DFT results

Crystal  Symmetry  System  Theory  Remark  Result  measured
trigonal Mg6 S3 Se1 Te2  P3m1, No. 156  -  PW91  doubtful: it includes the strain energy of another functional's geometry  ΔHf -1.22 eV/atom  -
rhombohedral O6 Sn1 Ti1 Zn2  R3, No. 146  uniaxially strained by +0.5% along [0001]  vdW-DF2  -  theoretical min. direct gap 2.955 eV  -
Ti2InN  P63/mmc  -  PBEsol  -  volume 14.0 Å³/atom  -
PbHfNP  -  sheet  LDA  doubtful  electron work function 5.00 eV  -
rhombohedral Cd1 Pb1 Te2  R3̄m, No. 166  -  PBE  doubtful  near-Fermi-level density of states (DOS, window half-width ≈ 0.2 eV) 0.110 states/eV per atom  -
wurtzite beryllia  P6₃mc, No. 186  uniaxially strained by +1% along [112̄0]  PBEsol  -  theoretical min. direct gap 7.389 eV  unstrained BeO (P63mc): band gap = 10.59 eV (ground-state structure, not zinc-blende)
rhombohedral Al1 Bi2 O6 Ru1  R3̄, No. 148  -  MACE-MPA-0 (machine-learned potential)  -  Voigt–Reuss–Hill shear modulus 46.98 GPa; polycrystalline Young's modulus (Hill) 123.8 GPa; Voigt-Reuss-Hill Poisson ratio ν_VRH 0.318; speed of sound (longitudinal, polycrystalline) 4.464 km s⁻¹; vt (polycrystal) 2.306 km s⁻¹; Debye characteristic temperature from elastic data 335.1 K  -
tetragonal As4 Cu7 Mn1  P4̄2m, No. 111  pressurized to 1 GPa  PBE  -  volume 16.4 Å³/atom  -
orthorhombic titanium orthosilicate (TiSiO₄)  Pmc2₁, No. 26  -  r2SCAN  doubtful: it includes the strain energy of another functional's geometry  ΔHf -3.10 eV/atom  -
RuNiGeSi  P4mm  -  PBE  -  near-Fermi-level density of states (DOS, window half-width ≈ 0.2 eV) 0.362 states/eV per atom; average vF 4.732 10⁵ m/s  -
orthorhombic N4 Ti3 Zr1  Cmmm, No. 65  +3% axial strain along [100] at fixed cross-section  CHGNet 0.3.0 (machine-learned potential)  -  total energy per atom referenced to zero strain 8.709 meV per atom; σ_uniaxial (tensile > 0) 9.065 GPa  -
ZnSiO3  Imm2  -  PBEsol  -  electron band mass 0.33 m₀  -